Calculated properties

In1 Li1 Mg1 Pd1 (space group F-43m) / r2SCAN / minimum over directions of the r2SCAN phonon-limited resistivity ρ at 300 K 5.59 micro-ohm cm / ρ_max/ρ_min over crystal directions in r2SCAN 1 / phonon-limited resistivity at 77 K from the Ziman formula (r2SCAN) 0.94 micro-ohm cm / phonon-limited temperature coefficient of resistivity α (r2SCAN, 300 K) 0.366 % per K / Drude mean free time of electrons at 300 K from the r2SCAN functional 15.0 fs / r2SCAN plasma frequency 7.65 eV
RaMoO4 (space group I41/amd) / r2SCAN / mass density 5.25 g/cm³ / energy above the lowest-energy combination of other phases 38 meV per atom / cohesive energy (E_coh) 5.75 eV atom⁻¹
Cd2 P2 Se6 (space group R-3) / r2SCAN+rVV10 / mass density 5.08 g/cm³ / energy above the lowest-energy combination of other phases -85 meV per atom / cohesive energy (E_coh) 3.00 eV atom⁻¹; vs measured: density = 5.12 g/cm³ (rhombohedral, experimental)
Al1 In1 S4 Zn1 (space group I-4) / r2SCAN+rVV10 / average volume per atom 22.3 Å^3/atom
Cu1 S5 Ta1 Zr1 (space group P21/m) / r2SCAN+rVV10 / m*_DOS,e 1.32 mₑ / lightest principal electron mass 0.22 mₑ / splitting between the lowest and next conduction bands at the conduction band minimum 0.11 eV / hole density-of-states effective mass 2.30 mₑ / effective hole mass mh* along the direction of smallest mass 0.58 mₑ / energy separation between the highest and second-highest valence bands at the VBM k-point 0.23 eV
Br6 In1 Sb1 (space group C2) / the Bethe-Salpeter equation (on r2SCAN's bands) / total oscillator strength of the lowest bright exciton 0.30 per nm³ / E(S1) − E(T1) 254.5 meV / polarization-maximized oscillator strength of the lowest bright excitonic transition 0.9 per nm³ / lowest singlet exciton binding energy from the Bethe–Salpeter equation 0.816 eV / splitting between the lowest singlet and the lowest bright exciton 397 meV / energy of the first non-dark singlet exciton relative to the lowest singlet 0.000 meV
Pt1 Tc1 Ti2 (space group Fm-3m) / PBEsol / net spin moment 0.00 μB per atom
O8 S2 Th1 (space group P4/nnc) / r2SCAN / total (electronic + ionic) dielectric constant 9.7